Crystal, Space group, Method, Result
LiURuO₆, P3̄1c, r²SCAN, magnetic moment 0.00 μB per atom
ordered SnTe₀.₂S₀.₈, C2/m, r²SCAN+rVV10, interband ε2 (0.5 eV) 10; interband ε2 (0.75 eV) 11; interband ε2 (1 eV) 15; interband ε2 (1.25 eV) 21; interband ε2 (1.5 eV) 25; interband ε2 (2 eV) 36
SrMgAu₄Zn₂, R3̄m, r²SCAN, colour CIELAB (L*) 87; colour CIELAB (a*) 3; colour CIELAB (b*) 9; colour CIELAB (C*) 10
LaIr₄Zn, P6̄m2, r²SCAN, calculated band gap 0.00 eV
W3NiRh4, I4/mmm, r²SCAN, field gradient Vzz (Ni) -1.18 ×10²¹ V/m²; field gradient's asymmetry (Ni) 0.00; quadrupole coupling size (Ni) 4.62 MHz; highest NQR line (Ni) 2.31 MHz; field gradient Vzz (Rh) -1.28 ×10²¹ V/m²; field gradient's asymmetry (Rh) 0.93
Hf₄VN₄, I4/m, r²SCAN, states at the Fermi level per eV per atom of its element (Hf 5d) 0.35; states at the Fermi level per eV per atom of its element (V 3d) 0.83; states at the Fermi level per eV per atom of its element (N 2p) 0.070
Ba₂ZnInN, P2₁/m, r²SCAN+rVV10, "electrons per atom (filled shells, Ba 5p) 6.0; band centre from the Fermi level (filled shells, Ba 5p) -13.37 eV; electrons per atom (filled shells, Zn 3d) 9.9; band centre from the Fermi level (filled shells, Zn 3d) -7.18 eV; electrons per atom (filled shells, In 5s) 1.7; band centre from the Fermi level (filled shells, In 5s) -5.09 eV"
S₄At₂O₁₅, P1, r²SCAN+rVV10, mean Bader charge (S) 3.98 e; mean Bader charge (At) 1.91 e; mean Bader charge (O) -1.32 e
LaAuO₃, P2₁/m, r²SCAN, distance to the next valence band 0.26 eV
YSc₂Fe, P2₁/m, r²SCAN, nearest neighbours (Sc–Fe) 2.71 Å; nearest neighbours (Y–Fe) 2.77 Å
AgTeSe₂, I4/mmm, r²SCAN, volume 23.5 Å³ per atom
ScZrAs₂, R3̄m, r²SCAN, "band centre from the Fermi level (filled shells, As 4p) -3.62 eV"